With r2SCAN+rVV10//rev-vdW-DF2, we obtain for the cyclo-CH$_2$CH$_2$CH$_2$CH$_2$CH adsorption structure on Mo(321) (remark: the same calculation in rev-vdW-DF2 missed its lab check) a formation energy (against CH4(g) and H2(g)) of 2.85 eV.
With HSE06 on r2SCAN geometries, we obtain for a metal with a share of the trapped electrons at an O vacancy (charge 0) in low-density amorphous InGaZnO$_4$ (5.53 g/cm³) (remark: such values missed their lab check; a learned potential made the glass; some sites may ionize in a larger cell; some sites include a lasting rearrangement of the glass) a size of the quadrupole coupling C_Q of ⁷¹Ga (mean over 22 sites where that is Ga) of 17.5 MHz, a size of the quadrupole coupling C_Q of ⁷¹Ga (lowest of 22 sites where that is Ga) of 3.8 MHz, a size of the quadrupole coupling C_Q of ⁷¹Ga (highest of 22 sites where that is Ga) of 28.5 MHz and a scatter (1σ) of the size of the quadrupole coupling C_Q of ⁷¹Ga (over 22 sites where that is Ga) of 6.2 MHz.
Calculations on a C dangling bond (backed by three C, a C on a Si site of the top layer) with added F near the interface of SiO2 on the polar faces of 4H-SiC (model 4) (1.1 Å into the 4H-SiC from interface 1, the Si face, (0001), of 4H-SiC against SiO2) with r2SCAN meta-GGA (remark: one site in one model; the site was built around H, so may be tight; a lower structure may be missing; not checked against measurements) yield a passivation reaction energy (negative if exothermic) exchanging atoms with F2 molecules (Fermi level at mid-gap of 4H-SiC) of -3.68 eV and a passivation reaction energy (negative if exothermic) from HF, releasing 1/2 H2 (Fermi level at mid-gap of 4H-SiC) of -0.86 eV.
With PBE0-D3(BJ)//ωB97X-D3(BJ), we obtain for the reaction GeCl$_3$(NC$_4$H$_8$)(g) + e⁻ → GeCl$_3$⁺(g) + NC$_4$H$_8$(g) + 2e⁻ (ligand: pyrrolidino) (remark: not checked against measurements) a thermochemical threshold energy at 0 K of 11.41 eV.